PET-OMat-S (machine-learned potential) predicts that Ti3GaN4 [Pm-3m, no. 221] has a bulk elastic modulus of 251 GPa.
DFT (PBEsol) predicts that MnFeNi2 [Cmmm, no. 65] (+1.2% biaxial strain in the (100) plane) has a density of electronic states g(E) within roughly 0.4 eV on either side of the Fermi level of 1.045 states/eV per atom, a highest spin magnetic moment among all atomic sites of 2.860 Bohr magnetons, a strain energy per atom of 4.024 meV per atom and a mean biaxial stress (tension positive) of 4.871 GPa.
PET-OMat-S (machine-learned potential) predicts that TlCuSnN2 [P-4m2] has a minimum optical phonon frequency ω_min at the Γ point (imaginary modes negative) of -63.41 1/cm.
Stillinger-Weber (force field) predicts that Cd3S2Se [P3m1, no. 156] (-0.75% biaxial strain in the (0001) plane) has a strain energy per atom of 1.174 meV per atom and a mean biaxial stress (tension positive) of -0.989 GPa.
DFT (PBEsol) predicts that Zr3GeSi2N8 [Pm, no. 6] has a theoretical band gap of 1.82 eV.
rVV10 gives AuF2 (gold(II) fluoride) [Pbca, no. 61] a density of electronic states g(E) within roughly 0.4 eV on either side of the Fermi level of 0.446 states/eV per atom and a highest Γ-point phonon frequency of the simulation cell of 458.1 1/cm.
DFT (PBEsol) gives LiNbO3-type lithium metatantalate (+1% uniaxial strain along [11-20]) an a-axis lattice constant of 5.153 angstrom, a unit cell dimension c of 13.74 angstrom, a crystallographic density Dx of 7.397 g/cm³, a mean distance to the closest neighbouring atom of 1.947 angstrom, a shortest center-to-vertex distance in the O coordination polyhedron of 1.921 angstrom and a longest O–X distance (X = first-shell neighbor) of 2.303 angstrom. Experimentally, unstrained LiTaO3 (R3c) has a = 5.154, c = 13.783 Å (single crystal). Experimentally, unstrained LiTaO3 (trigonal, R3c) has a density of 7.451 g/cm³ (293 K).
r2SCAN meta-GGA gives Mg3Cr2O7 [Cmcm] a highest spin magnetic moment among all atomic sites of 2.190 Bohr magnetons.
SCAN predicts that Bi2CoAlO6 [Pmm2, no. 25] (remark: not the ground state) has a theoretical band gap of 1.02 eV.
DFT (PBEsol) predicts that Li2SeO4 (lithium selenate) [Cmcm, no. 63] (on the lattice of Li2SO4) has a minimum optical phonon frequency ω_min at the Γ point (imaginary modes negative) of 77.89 1/cm, an average high-frequency dielectric constant of 3.115 and a zero-frequency electronic refractive index (directional average) of 1.765.
DFT (PBE) predicts that tetragonal monostrontium ruthenate [I4/mcm, no. 140] (+2% biaxial strain in the (001) plane, other dimensions held) has a density of electronic states g(E) within roughly 0.2 eV on either side of the Fermi level of 0.447 states/eV per atom, a degree of spin polarisation around EF of -39.76 %, a highest spin magnetic moment among all atomic sites of 1.357 Bohr magnetons, a strain energy per atom of 10.29 meV per atom and a mean biaxial stress (tension positive) of 6.626 GPa. In experiments on unstrained SrRuO3 (perovskite, Pnma), the ordered moment is 1.4 μB (for Ru, neutron diffraction).
r2SCAN meta-GGA predicts that Cr2OSe [P-4m2, no. 115] (remark: not the ground state) has a density of electronic states g(E) within roughly 0.2 eV on either side of the Fermi level of 0.113 states/eV per atom, a degree of spin polarisation around EF of -5.43 % and a highest spin magnetic moment among all atomic sites of 2.339 Bohr magnetons.
SCAN gives Pb3FeN3 [P6_3/m, no. 176] a density of electronic states g(E) within roughly 0.4 eV on either side of the Fermi level of 0.539 states/eV per atom.
DFT (PBE) gives an atomically thin sheet of Sb2Se3 (diantimony triselenide) (-2% biaxial strain in its plane) an ionisation energy of 5.14 eV.
MACE-MPA-0 (machine-learned potential) predicts that alpha-Pb3SO6 (remark: doubtful: it includes the strain energy of another functional's geometry) has an E_form of -1.49 eV atom⁻¹. Experiment gives Pb3SO6 (P21/m) a formation enthalpy of -334.4 kcal/mol (298 K).
PBE+U predicts that V2Ti2O7 [Ima2, no. 46] has a highest spin magnetic moment among all atomic sites of 1.930 Bohr magnetons.